Simulation summary

A Ga atom (bonded to 5 O at 1.87 to 2.04 Å; bonded to the added O; 3.0 Å into the amorphous InGaZnO4 from the interface) at interstitial O (charge -2; 1.8 Å into the amorphous InGaZnO4 from the interface) in a stack of amorphous SiO2/amorphous InGaZnO4 heterostructure was studied in DFT-HSE06 (remark: one small model of the interface; includes a wider rearrangement of the stack), where its q_IAO(Ga) in the ground state equals 0.96 e.
A Ga atom (bonded to 3 O at 1.79 to 1.83 Å and 1 F at 1.91 Å; bonded to the added F; 0.4 Å into the amorphous InGaZnO4 from the interface) at an O vacancy with added F (charge +1; 0.9 Å into the amorphous Al2O3 from the interface) in a stack of amorphous Al2O3 on amorphous InGaZnO4 was studied in DFT-HSE06 (remark: one small model of the interface; includes a wider rearrangement of the stack; atoms move off their sites), where its q_IAO(Ga) in the ground state equals 1.17 e.
A Ga atom (bonded to 3 N at 1.86 to 1.87 Å; 2.4 Å from the defect's centre; 6.0 Å into the Al0.25Ga0.75N from the interface at the N face (000-1) of GaN) at an N vacancy (charge +3; 6.1 Å into the Al0.25Ga0.75N from the interface at the Ga face (0001) of GaN) in a stack of coherent epitaxial film of Al0.25Ga0.75N on the (0001) surface of GaN was studied in DFT-HSE06 (remark: one small model of the interface; the alloy is an ordered stand-in), where its q_IAO(Ga) in the ground state equals 0.89 e.